Relaxed structures from a DFT study of N on O's site near the interface of amorphous Al2O3 on amorphous InGa3Zn2O8

They can include metastable forms and reference structures, such as a clean host or a free molecule. Learned potentials proposed many of the starting structures, and made any amorphous part.

A periodic cell (Al104Ga60In20NO315Zn40, charge +1), relaxed in HSE06:
540
Lattice="11 11 0 -11 11 0 0 0 25.3497" pbc="T T T"
Ga -2.619 3.928 0.223
O 7.875 9.347 0.234
O -3.122 9.365 0.217
Ga -2.613 14.882 0.178
O 0.305 9.889 0.266
O 0.297 20.899 0.271
In 2.544 3.909 0.414
In 2.563 14.889 0.39
Zn -3.463 11.315 0.648
O -5.357 7.199 0.734
O 5.621 7.188 0.693
Zn 7.504 11.278 0.679
Zn -7.39 11.699 0.677
Zn 3.609 11.652 0.673
Ga -1.394 9.074 0.896
Ga 5.561 16.241 0.938
Ga -1.394 20.077 0.917
Ga 3.495 7.336 0.994
Ga -5.431 16.234 0.964
Ga 3.443 18.333 0.99
O -2.03 5.484 1.132
O 3.713 5.463 1.135
O -2.03 16.445 1.083
O 3.707 16.464 1.108
In -0.006 6.191 1.203
O 1.547 7.703 1.168
O -5.171 14.19 1.212
O 5.808 14.159 1.203
In -0.016 17.174 1.179
O 1.522 18.708 1.168
O -1.931 13.786 1.511
O -2.016 2.852 1.606
Zn -0.069 2.887 1.636
Zn 0.017 13.883 1.614
O 0.358 1.006 1.717
O -7.676 10.135 1.749
O 0.417 11.989 1.706
O -7.981 13.326 1.692
O 2.994 13.289 1.667
O 3.335 10.082 1.751
Zn -9.514 9.705 1.862
Zn 1.488 9.655 1.863
O -1.973 10.528 2.115
O 9.015 10.514 2.153
O 6.302 11.32 2.215
O -4.674 11.379 2.161
O 0.763 4.486 2.307
O -1.103 7.791 2.304
O 0.784 15.504 2.329
O -1.086 18.77 2.301
Ga -4.939 13.104 2.638
Ga 6.063 13.07 2.62
Zn -2.672 17.352 2.707
O -4.99 5.502 2.774
Zn -2.674 6.392 2.759
O -7.055 7.822 2.752
O 3.983 7.783 2.798
O -4.968 16.516 2.796
O 7.315 7.943 3.142
O -3.718 7.99 3.096
Ga -0.646 11.364 3.067
Ga 10.327 11.387 3.115
Zn -2.207 14.528 3.206
Zn -2.316 3.636 3.296
Ga -5.363 7.289 3.27
Ga 5.666 7.278 3.411
In -3.665 10.006 3.398
Ga 2.852 12.988 3.448
Ga 3.906 9.824 3.466
Ga -7.114 9.908 3.467
In 7.34 9.964 3.46
Ga -8.134 13.052 3.477
O 0.422 9.827 3.572
O 0.436 20.862 3.567
O 0.976 6.746 3.889
Ga -0.271 8.083 3.932
O 4.666 13.525 3.864
O -6.295 13.563 3.919
Zn -6.184 15.611 3.949
Zn 4.812 15.556 3.897
Ga -0.226 19.109 3.904
Ga 1.259 4.833 4.039
O -3.668 13.403 3.956
O 7.277 13.415 3.967
O 1.039 17.781 3.955
O 2.939 11.327 4.139
O -8.096 11.39 4.138
Ga 1.315 15.873 4.052
O -0.969 12.784 4.221
O -2.121 16.134 4.16
O -1.002 1.807 4.287
O -2.31 5.216 4.303
Zn 2.832 7.109 4.346
O -5.509 9.838 4.344
O 5.48 9.633 4.389
Zn 2.899 18.19 4.383
O 1.747 2.964 4.568
O 1.772 13.94 4.558
O 3.104 5.187 4.657
O 3.15 16.208 4.674
O -2.399 10.641 4.96
O 8.597 10.642 4.991
O -5.822 7.269 5.116
O 3.022 8.881 5.057
O -7.916 8.982 5.059
Zn -9.339 10.333 5.118
Zn 1.655 10.288 5.089
O 5.214 7.106 5.243
Ga -2.652 12.466 5.22
Ga 8.306 12.482 5.236
O -0.979 8.037 5.601
Ga 5.482 13.428 5.575
Ga -5.443 13.497 5.621
O 5.895 15.239 5.63
O -4.93 15.299 5.588
O -0.869 19.099 5.589
Zn -0.097 13.824 5.697
Zn -0.303 2.917 5.837
O 0.484 4.723 5.767
O 0.582 15.712 5.795
Ga 4.688 8.771 6.005
Ga -6.158 8.971 5.958
In -2.908 15.814 6.044
In -3.2 4.949 6.202
O 6.648 12.147 6.171
O -4.247 12.29 6.316
Zn 4.841 16.91 6.371
O -2.24 2.843 6.504
In 2.405 3.945 6.472
O -2.045 13.809 6.452
In 2.49 14.914 6.512
Zn -0.114 17.42 6.468
Zn 5.092 5.76 6.597
Zn -0.291 6.343 6.553
In -2.065 9.449 6.658
In 9.099 9.505 6.708
O 0.654 10.406 6.682
O 4.033 13.417 6.749
O 0.64 21.341 6.7
O -6.893 13.654 6.785
O 4.596 10.383 7.008
O -6.359 10.587 6.97
O -4.087 9.114 7.064
O 7.108 9.084 7.291
O -1.792 16.992 7.252
O 1.217 7.166 7.434
Ga 6.368 10.766 7.421
O 1.01 13.513 7.419
O 0.952 2.556 7.454
O -1.848 5.755 7.462
O 1.386 18.128 7.491
O -4.684 6.018 7.636
Zn 1.668 11.702 7.624
O 3.406 5.272 7.734
Ga 0.789 8.869 7.735
Ga -4.6 10.855 7.652
O 3.669 16.136 7.719
O 4.368 7.957 7.782
O -6.739 8.14 7.78
Zn -9.533 11.687 7.753
Ga 0.9 19.818 7.79
O -2.489 11.156 8.116
O 8.786 11.228 8.076
In -2.99 13.307 8.342
O -3.7 15.505 8.255
N -4.782 16.49 8.256
O -0.958 8.96 8.462
Ga 4.451 12.882 8.459
Ga -6.602 13.019 8.469
In 8.01 13.194 8.484
O -0.842 19.935 8.508
Ga -7.115 9.888 8.562
In -4.852 7.825 8.745
Ga 3.931 9.717 8.671
O 6.11 12.114 8.739
Zn 2.934 17.777 8.704
Zn 2.627 6.965 8.795
O -7.867 11.793 8.848
O -4.882 12.46 8.81
In 6.214 7.719 8.896
O 2.121 9.355 8.885
O -8.9 9.53 8.941
O 3.161 11.664 8.866
Ga 5.396 15.83 8.896
O -3.931 3.969 9.004
Zn -1.966 16.317 9.033
Ga 4.65 4.989 9.125
Ga 0.331 2.771 9.219
Zn -2.271 5.089 9.204
Ga 0.306 13.744 9.154
O -5.374 9.947 9.423
O -1.433 14.313 9.395
O -1.394 3.219 9.538
O 0.252 0.883 9.647
O 0.155 11.876 9.61
O 4.438 14.284 9.63
O 5.511 9.63 9.69
Ga -1.5 10.942 9.762
Ga 9.595 10.942 9.764
O -6.695 14.323 9.789
O 1.554 14.925 9.831
O 1.511 3.989 9.934
O -6.152 6.304 9.929
Ga -1.557 7.96 9.917
O -3.306 7.495 10.005
O -3.101 18.262 9.992
Ga -1.41 18.96 9.962
O 4.4 6.532 10.097
O -0.729 17.297 10.234
Zn -9.053 11.046 10.345
Zn 1.841 10.996 10.265
O -1.126 6.244 10.376
Zn 6.304 11.212 10.603
Zn -4.701 11.417 10.606
O 8.222 12.004 10.565
O -2.776 12.112 10.555
O 1.737 7.018 10.667
O 2.256 17.911 10.711
Ga 3.033 14.303 10.811
Ga 2.895 3.344 10.998
O -1.243 9.509 10.998
O -1.192 20.509 11.021
In 0.818 16.406 11.218
In 0.53 5.426 11.251
O 2.871 9.797 11.329
O -7.971 9.818 11.352
O 2.377 12.7 11.463
O -8.643 12.695 11.558
In -1.89 2.595 11.706
Zn -3.232 6.336 11.718
In -1.844 13.623 11.703
Ga 4.322 17.386 11.719
Zn -3.186 17.317 11.765
Ga 4.345 6.421 11.922
Ga 2.065 8.309 11.943
O -0.058 14.598 12.047
O 3.494 15.642 12.019
Ga 2.214 19.329 11.955
O -0.099 3.566 12.109
O -2.867 4.463 12.137
O 3.499 4.682 12.125
O 5.292 12.009 12.07
O -5.712 12.072 12.112
O -2.862 15.457 12.122
O -5.011 6.924 12.38
O 6.038 6.946 12.395
Zn 3.638 11.135 12.485
Zn -7.314 11.133 12.595
O -0.743 1.037 12.841
O -0.722 12.079 12.824
Ga 1.065 12.494 12.806
Ga 1.033 1.449 12.871
Ga -1.215 9.113 12.868
Ga -1.158 20.118 12.876
O 3.385 7.518 13.048
O -2.57 7.86 12.964
O 3.471 18.479 13.036
O -2.522 18.856 12.961
O 0.615 19.327 12.992
O 0.542 8.349 13.07
O 0.594 5.654 13.348
O 0.69 16.652 13.305
Ga 6.154 12.851 13.424
Ga -4.332 8.239 13.53
O 1.97 11.043 13.531
Ga -4.819 12.876 13.463
Ga 6.727 8.251 13.566
O -9.033 10.996 13.554
O -2.976 13.121 13.623
O 7.998 13.094 13.61
O -5.013 14.685 13.707
O 5.963 14.659 13.704
Al -3.204 4.099 13.833
Zn 4.115 4.124 13.827
O -4.499 10.038 13.798
O 6.563 10.042 13.801
Al -3.184 15.104 13.833
Al 0.142 15.071 13.833
Zn 4.099 15.158 13.76
Al 0.115 4.052 13.88
O 1.347 2.771 14.043
O 1.357 13.791 14.014
Al 0.666 7.069 14.33
Al 0.726 18.07 14.287
O -1.325 10.039 14.455
O 9.709 10.02 14.467
O -1.508 3.996 14.612
Ga 9.414 11.941 14.6
Ga -1.567 11.953 14.59
O -1.476 15.049 14.581
O -3.516 5.612 14.804
O -3.508 16.62 14.794
Al -7.249 7.505 14.862
Al 3.703 7.521 14.899
O 4.191 5.726 15.034
O 4.196 16.703 15.033
O -5.238 7.612 15.111
O 5.781 7.619 15.111
O -7.594 9.305 15.134
O 3.391 9.321 15.134
O 5.504 12.356 15.135
Al -8.959 10.46 15.205
Al 2.026 10.48 15.171
O -5.492 12.368 15.152
O 2.062 6.812 15.319
Al -4.534 10.838 15.339
Al 6.468 10.845 15.338
O 2.096 17.826 15.311
O -0.661 18.285 15.316
O -0.695 7.29 15.383
O 3.301 3.437 15.535
O 3.299 14.435 15.511
Al -5.129 5.789 15.638
Al -5.127 16.803 15.64
Al -2.216 17.495 15.727
Al 1.479 2.511 15.829
Al -2.261 6.509 15.773
Al 1.499 13.525 15.802
O -0.455 1.906 15.887
O 0.823 4.29 15.86
Al 2.518 5.133 15.87
O -2.946 11.395 15.915
O 8.059 11.384 15.923
O -0.447 12.925 15.861
O 0.833 15.3 15.851
Al 2.536 16.137 15.863
Al -1.051 9.012 15.961
O 0.685 9.668 16.044
Al -1.02 19.989 15.957
O -2.735 8.242 16.112
O -8.685 11.965 16.063
O 2.313 11.969 16.055
O -2.699 19.215 16.108
O 0.702 20.644 16.063
Al -6.194 13.71 16.201
Al 4.805 13.707 16.173
Al -1.175 3.56 16.393
Al -1.145 14.582 16.373
O 5.769 9.796 16.543
O -5.158 15.139 16.496
O 5.84 15.132 16.499
O -5.239 9.805 16.552
Al -4.395 8.217 16.761
Al 6.636 8.218 16.755
Al -6.897 9.353 16.781
Al 4.102 9.368 16.777
O -1.974 5.181 16.946
O -1.958 16.195 16.929
O -2.86 2.872 16.984
O -6.898 7.638 17.034
O 4.062 7.643 16.999
O -2.847 13.889 16.954
O -4.258 6.377 17.181
O -4.267 17.378 17.186
Al -3.64 4.422 17.377
Al -3.627 15.435 17.364
Al -2.967 12.229 17.481
Al 8.034 12.21 17.494
O 2.626 5.298 17.612
O 2.64 16.299 17.607
O -8.067 10.206 17.651
O 2.932 10.212 17.654
O -6.626 12.954 17.688
O 4.385 12.953 17.672
O 1.614 2.58 17.775
Al 1.183 9.636 17.774
O 1.62 13.585 17.766
Al 1.19 20.622 17.797
Al -8.25 12.036 17.929
Al 2.756 12.043 17.915
Al 2.905 6.972 18.144
O -0.741 9.137 18.112
O -0.724 20.122 18.127
O -0.598 3.484 18.201
O 1.462 7.971 18.239
O -0.594 14.489 18.189
Al 2.927 17.966 18.157
O -4.385 11.628 18.344
O 6.614 11.612 18.346
O 1.479 18.959 18.256
Al 1.26 4.34 18.36
Al 1.278 15.342 18.355
Al 0.006 1.818 18.541
O -4.09 8.531 18.489
O 6.927 8.531 18.484
O -1.553 11.844 18.474
O 9.451 11.829 18.482
Al 0.01 12.825 18.531
O 0.202 5.742 18.604
O -10.024 11.225 18.589
O 0.971 11.23 18.581
O 0.212 16.738 18.607
Al -3.67 6.836 18.946
Al -3.663 17.831 18.944
Al -1.456 5.073 18.952
Al -0.176 7.451 18.96
Al -1.446 16.067 18.955
Al -0.165 18.441 18.975
O -3.415 4.79 19.095
O -1.925 6.875 19.079
O -3.403 15.788 19.085
O -1.917 17.868 19.09
Al -5.785 12.556 19.225
Al 5.221 12.553 19.217
Al -1.448 10.282 19.34
Al 9.561 10.269 19.348
Al -4.539 10.065 19.404
Al 6.465 10.053 19.415
O -6.206 9.367 19.633
O 4.791 9.361 19.616
O -7.531 11.939 19.683
O 3.477 11.944 19.672
O 3.544 6.797 19.759
O 3.559 17.794 19.775
O 1.974 4.25 20.072
O -4.949 6.442 20.114
O 6.044 6.438 20.097
O -4.953 13.912 20.136
O 6.053 13.907 20.142
O 2 15.25 20.065
O -2.94 10.107 20.217
O 8.068 10.105 20.219
O 0.574 12.917 20.242
O 0.567 1.911 20.25
Al -9.913 11.166 20.48
Al 1.082 11.167 20.469
Al -4.773 15.698 20.528
Al 6.238 15.699 20.537
Al -6.002 7.845 20.621
Al 4.99 7.839 20.607
O -8.812 9.745 20.595
O 2.186 9.75 20.588
O -5.207 11.464 20.631
O 5.799 11.459 20.629
O -1.136 4.712 20.674
O 0.265 7.51 20.678
Al -7.135 10.472 20.681
Al 3.865 10.471 20.665
O -1.121 15.701 20.676
O 0.27 18.498 20.693
Al 3.032 5.501 20.816
O -0.467 10.348 20.77
Al 3.046 16.5 20.829
O -0.46 21.342 20.777
Al 1.403 3.037 21.248
Al 1.429 14.033 21.234
O 4.453 4.601 21.39
O 4.468 15.6 21.408
Al 0.13 5.833 21.522
Al 1.815 8.155 21.52
O 6.343 8.633 21.539
Al -4.339 12.815 21.48
Al 6.674 12.807 21.478
Al 0.145 16.819 21.537
Al 1.82 19.152 21.53
O -4.659 8.63 21.571
O 1.886 6.259 21.912
O -7.31 8.207 21.877
O 3.685 8.201 21.864
Al -3.29 9.592 21.879
Al 7.715 9.58 21.875
O -2.659 13.348 21.943
O 1.901 17.262 21.922
O -3.723 4.874 22.042
O 8.348 13.348 21.972
O -3.724 15.876 22.027
Al -2.035 4.214 22.146
Al -2.045 15.204 22.124
O -9.893 11.414 22.276
O 1.104 11.415 22.268
O 2.793 13.44 22.252
O -8.225 13.458 22.263
O 0.498 3.989 22.382
O 0.547 15 22.372
O -6.994 10.935 22.486
O 4.011 10.922 22.473
Al -0.275 10.182 22.58
Al -0.273 21.182 22.587
O -1.805 9.064 22.707
Al -6.776 14.392 22.662
Al 4.242 14.37 22.657
O -1.804 20.055 22.707
O -1.123 6.033 22.768
O -3.791 11.118 22.839
O 7.213 11.102 22.837
O 5.723 13.426 22.849
O -5.289 13.455 22.841
O -1.116 17.017 22.779
O 0.918 8.835 23.027
Al -8.422 11.83 23.045
Al 2.583 11.813 23.03
O 0.917 19.837 23.034
Al -4.334 5.774 23.446
O 5.099 6.405 23.404
Al -2.444 12.392 23.443
Al -4.339 16.766 23.436
O -5.897 6.418 23.451
Al -1.659 7.48 23.531
Al -6.695 7.934 23.477
Al 4.305 7.92 23.463
Al -5.523 10.823 23.51
Al 5.48 10.811 23.497
Al 8.542 12.364 23.459
Al -1.658 18.47 23.53
O -1.667 3.767 23.942
O -0.958 11.481 23.865
O 10.041 11.475 23.869
O -1.646 14.716 23.898
O -3.327 7.12 24.026
Al 0.117 14.956 24.036
O -3.331 18.113 24.014
Al 0.1 3.975 24.056
O 5.491 9.146 24.107
O -5.517 9.16 24.13
O -6.879 14.486 24.423
O 4.138 14.466 24.416
O -8.018 8.041 24.639
O 2.994 8.032 24.636
O 2.187 11.526 24.684
O -8.829 11.564 24.7
O -4.29 4.591 24.836
Al 1.163 8.39 24.764
O -3.406 12.932 24.839
Al -5.223 13.605 24.765
Al 5.785 13.57 24.773
O -4.293 15.58 24.818
Al 1.148 19.401 24.771
O 5.205 11.835 24.909
O -5.803 11.87 24.901
O 7.599 12.897 24.866
O 0.994 5.155 24.991
O -0.636 7.708 24.969
Al -4.336 8.196 25.049
Al 6.664 8.188 25.038
O 0.619 13.584 25.03
O 0.995 16.133 24.99
O -0.642 18.71 24.97
O 0.577 2.602 25.057
Al 0.455 0.759 25.209
Al 0.476 11.741 25.195
